Simulation summary

At the rev-vdW-DF2 level, the reaction Rh(CH2CHCH2)(CO)2(g) + 3 O3(g) → Rh(s) + 5/6 CH3CHCH2(g) + 5/2 CO2(g) + 3 O2(g) (remark: this method missed its lab check, putting depositions too far uphill) shows a reaction energy (electronic) of -11.57 eV, a reaction free energy at 200 °C with each gas at 1 bar of -12.88 eV, a reaction free energy at 300 °C with each gas at 1 bar of -13.17 eV and a reaction free energy at 400 °C with each gas at 1 bar of -13.45 eV.